{"compound": "Si vacancy with added 2 H near the interface of HfO2/SiO2 on Si0.75Ge0.25(001) strained to Si", "system": "3.1 Å into the Si0.75Ge0.25 from interface 1, the upper (001) face of Si0.75Ge0.25 against SiO2", "method": "TASK", "remark": "one site in one model; shallow levels aren't counted", "stable charge state at the VBM of Si0.75Ge0.25 [e]": 0.00, "most stable defect charge when the Fermi energy is at the bottom of the Si0.75Ge0.25 conduction band [e]": -1}
{"compound": "interstitial H near the SiO2/Si0.75Ge0.25(110) interface, with Si0.75Ge0.25 strained to match Si", "system": "8.5 Å into the Si0.75Ge0.25 from interface 2, bonded to 2 Si at charge +1, bonded to 1 Si at charge -1", "method": "HSE06", "remark": "one site in one model; shallow levels aren't counted", "stable charge state at the VBM of Si0.75Ge0.25 [e]": 1, "most stable defect charge when the Fermi energy is at the bottom of the Si0.75Ge0.25 conduction band [e]": -1}